[r2SCAN] Hf4GeC2S (P-6m2): basal-plane ρ_e-ph at room temperature = 34.46 μΩ cm, ρ_ph(300 K) along c = 70.83 μΩ cm, electron-phonon coupling constant λ = 0.694, electronic mean free path ℓ at room temperature = 5.059 nm